Compound & Symmetry & Case & Theory & Zero-phonon line energy E$_{ZPL}$ for capture of an electron by the defect with charge 0 [eV] & Structural relaxation energy after a defect of charge 0 captures an electron [eV] & ⟨ħω⟩ (e⁻ capture, initial q = 0) [meV] & Lower bound on the electron–phonon coupling strength (Huang–Rhys S) for electron capture at defect charge 0 & Classical NMP barrier (e⁻ capture, initial charge state 0) [eV] & Luminescence band maximum for radiative capture of an electron by the defect with charge 0 [eV] \\
\hline
4H-SiC & P6$_3$mc & Au-for-Si substitution, on the 2b site with 4 C neighbours at a mean 1.89 Å & hybrid DFT (HSE06) & 1.61 & 0.23 & 85 & 2.7 & 2.11 & 1.38 \\